BiCuSe2 in P3m1 was studied in r²SCAN+rVV10, where its mean atomic volume equals 24.0 A^3/atom.

Within HSE06, Na2LiTlP2O7 in C2221 is found to have a theoretical E_gap of 5.34 eV.

Within r²SCAN, Zr5CSb3 in P63/mcm is found to have a bulk modulus B0 of 123 GPa.

Within r²SCAN+rVV10, SrPdO3 in Pnma is found to have a theoretical E_gap of 0.41 eV.

Cu3Mg8SbO12 in P-31m was studied in the study of doping limits (r²SCAN, against HSE06's band edges), where its p-type pinning level E_pin − E_VBM equals -0.43 eV and its n-type pinning energy below the CBM equals 0.39 eV.

Within r²SCAN+rVV10, KLaTeSe in R3m is found to have a G of 20 GPa and a Young modulus of 49 GPa.

Within r²SCAN, LaNiSi in P213 is found to have a current spin polarisation (positive for majority spin) of 0.00 %, a minimum plasma energy ħω_p over all directions of 2.15 eV, a max. eigenvalue of the ωp tensor of 2.15 eV, a product of bulk resistivity and electron mean free path of 23.6 10⁻¹⁶ Ω m², a resistivity–mean free path product along the most favorable axis of 23.6 10⁻¹⁶ Ω m² and a worst-axis ρλ product of 23.6 10⁻¹⁶ Ω m².

Within r²SCAN, Sc8C4S2IBr in Pmm2 is found to have a mean atomic volume of 16.7 A^3/atom.

BaNbTcO7 in R-3 was studied in r²SCAN, where its theoretical Eg^dir equals 3.29 eV.

Within the study of a defect (r²SCAN, against HSE06's band edges), K on Ra's site in Ra2MgH2S2 in I4/mmm is found to have a dopant formation energy at mid-gap of 1.40 eV.

BaLa3Ga4 in P21/m was studied in r²SCAN+rVV10, where its formation energy from the elements equals -0.61 eV per atom.

Within HSE06, Li8NbO6 in P-1 is found to have a theoretical Eg^dir of 2.03 eV.

Within r²SCAN, Hf4Sn2N3 in C2/m is found to have a volumetric mass density of 11.78 g/cm³, a cohesive energy of the solid of 6.43 eV per atom and a D(EF) of 0.265 per eV per atom.

Within r²SCAN, Ti2Hg2N in P-3m1 is found to have a theoretical E_gap of 0.00 eV.

Within r²SCAN, KGa3O5 (211) in Pna21 (remark: may be polar) is found to have an E_surf of 1.01 J/m^2.

Pd3Sb in Pm-3m was studied in r²SCAN, where its volumetric mass density equals 11.25 g/cm³, its energy relative to the most stable decomposition products equals 77 meV atom⁻¹, its cohesive energy of the solid equals 4.06 eV per atom and its D(EF) equals 0.86 per eV per atom.